Computed values

With rigid-ion Morse (force field), we obtain for LiNbO3-type magnesium metatitanate [R3c, no. 161] (uniaxial strain ε = +2.25% along [11̄00]) a ΔE vs. the undeformed cell of 4.227 meV atom⁻¹ and a stress along the uniaxial loading direction (positive for tension) of 5.806 GPa. With DFT-r2SCAN, we obtain for Hg₃ZnSe₄ [Amm2, no. 38] (+0.5% (100) biaxial strain) a ΔE vs. the undeformed cell of 0.324 meV atom⁻¹ and an average of the two in-plane principal stresses (tension taken as positive) of 0.404 GPa. Calculations on CaRuO₄ [I4₁/amd, no. 141] (-3% (001) biaxial strain, out-of-plane dimension fixed) with MACE-MPA-0 (machine-learned potential) yield a ΔE vs. the undeformed cell of 15.43 meV atom⁻¹ and an average of the two in-plane principal stresses (tension taken as positive) of -5.958 GPa. Calculations on Ta₅W₂ [C2/m, no. 12] (-1.5% (001) biaxial strain) with EAM (force field) yield a ΔE vs. the undeformed cell of 7.504 meV atom⁻¹ and an average of the two in-plane principal stresses (tension taken as positive) of -4.629 GPa. Calculations on C40 chromium disilicide [P6₂22, no. 180] (+1.5% (0001) biaxial strain, out-of-plane dimension fixed) with DFT-r2SCAN yield a ΔE vs. the undeformed cell of 8.157 meV atom⁻¹ and an average of the two in-plane principal stresses (tension taken as positive) of 7.230 GPa. With PET-OMAD-S (machine-learned potential), we obtain for indium bismuthide [P6̄m2, no. 187] (uniaxial strain ε = -2% along [0001]) (remark: doubtful: it relaxed to a cell whose proportions differ from the given one's by over 8%) a ΔE vs. the undeformed cell of 1.885 meV atom⁻¹ and a stress along the uniaxial loading direction (positive for tension) of -1.108 GPa. Calculations on SiSn [P3̄m1, no. 164] (uniaxial strain ε = +1% along [112̄0]) with DFT-PBEsol yield a ΔE vs. the undeformed cell of 0.833 meV atom⁻¹ and a stress along the uniaxial loading direction (positive for tension) of 0.992 GPa. Calculations on B1 cadmium(II) sulfide (+2.4% (111) biaxial strain) with SCAN+rVV10 yield a ΔE vs. the undeformed cell of 8.600 meV atom⁻¹ and an average of the two in-plane principal stresses (tension taken as positive) of 3.243 GPa. With DFT-PBEsol, we obtain for PdInF₆ [P1̄, no. 2] (uniaxial strain ε = +1.2% along [100]) a ΔE vs. the undeformed cell of -0.198 meV atom⁻¹ and a stress along the uniaxial loading direction (positive for tension) of 0.202 GPa. With PET-OMat-S+D3(BJ) (machine-learned potential), we obtain for Ti₂Sn₃S₅Se₅ [Cm, no. 8] (+4.5% (001) biaxial strain, out-of-plane dimension fixed) a ΔE vs. the undeformed cell of 36.93 meV atom⁻¹ and an average of the two in-plane principal stresses (tension taken as positive) of 5.312 GPa. With MACE-MPA-0 (machine-learned potential), we obtain for CdHgSSe [P3m1, no. 156] (-1.6% (0001) biaxial strain) a ΔE vs. the undeformed cell of 3.405 meV atom⁻¹ and an average of the two in-plane principal stresses (tension taken as positive) of -1.207 GPa. Calculations on MoPd8 [I4/mmm] (+1.5% biaxial strain in the (001) plane, other dimensions held) with DFT-PBEsol yield a ΔE vs. the undeformed cell of 9.082 meV atom⁻¹ and an average of the two in-plane principal stresses (tension taken as positive) of 6.340 GPa.